Calculated properties

HSE06 predicts that orthorhombic ordered Mg0.7Zn0.3O (space group Pmmn) (carriers: electrons) has a least vertical distance from the electrons' band to the next, near its edge, in HSE06, up to 5 eV of 0.47 eV.

HSE06 gives orthorhombic ThTeS (space group Pnma) (carriers: electrons) a least vertical distance from the electrons' band to the next, near its edge, in HSE06, up to 5 eV of 0.76 eV.

HSE06 predicts that tetragonal BaSr2Sn2O7 (space group P4_2/mnm) (carriers: electrons) has a least vertical distance from the electrons' band to the next, near its edge, in HSE06, up to 5 eV of 0.11 eV.